With PBEsol, we obtain for ordered ZrHf1.5Ti0.5O (space group Imm2, No. 44) an atomic volume of 16.3 A^3/atom.